When interstitial B (B(i)) in zinc-blende BN (charge 0, spin 1/2, about C2v symmetry, nucleus: B with 4 N at 1.52 to 1.57 Å, 3.55 Å from the atom with the most spin, mean of 4 alike) is calculated with PBEsol on HSE06 geometries, the isotropic ¹¹B hyperfine coupling a is 4.84 MHz, the axial ¹¹B hyperfine coupling b (A∥ = a + 2b) is 0.83 MHz, the quadrupole coupling eQVzz/h of ¹¹B is 0.25 MHz and the net spin on the atom (in its Voronoi cell) is 0.005 electrons.